Simulation summary

Compound & Space group & System & Theory & Remark & Result \\
\hline
LiFeO2 & I41/amd & Zn substituting for Fe, 1 in 8 & PBEsol & doubtful & cell parameter along the c axis 8.170 Å \\
CoFe & P-3m1 & Ni substituting for Co, under +1.5% of biaxial strain in the (0001) plane, 12.5% Ni & PBEsol & not the ground state; doubtful: the cells may be in different spin or electronic states, so their differences needn't come from the stated change & cell parameter along the c axis 7.729 Å; lattice volume change on a per-atom basis 0.649 % \\
WTi$_4$C$_5$ & R-3m & point defect Ag$_\text{Ti}$ (site 2 of 2), 25% Ag & PBEsol & doubtful & cell parameter along the c axis 37.25 Å \\
LiAuTe & Fddd & - & r2SCAN & doubtful & cell parameter along the c axis 11.72 Å \\
cadmium diarsenide (CdAs$_2$) & I4$_1$22 & point defect Ge$_\text{As}$, under +1% of biaxial strain in the (001) plane, 25% Ge & PBEsol & - & cell parameter along the c axis 4.607 Å; doped-site bond distance d$_{avg}$, averaged over the 4 nearest neighbours 2.574 Å; lattice volume change on a per-atom basis -0.918 % \\
gallium monoarsenide (GaAs) & I-4m2 & point defect Cd$_\text{Ga}$, under -3% of biaxial strain in the (001) plane, 1 in 16 & PBEsol & doubtful & cell parameter along the c axis 5.920 Å \\
InGaSeTe & P3m1 & I substituting for Te (next to 3 Ga), 1 in 8 & PBE+D3(BJ) & doubtful & cell parameter along the c axis 16.68 Å \\
Cu3Al5 & Pmm2 & Ga substituting for Al (site 3 of 4), 20% Ga & PBE & doubtful & cell parameter along the c axis 5.370 Å \\